La2BiSbO8 (space group I-4) was studied in r2SCAN0 (remark: doubtful: it includes the strain energy of another functional's geometry), where its energy of mixing from LaBiO4 and LaSbO4 in the I41/a structure equals 2.832 meV/atom.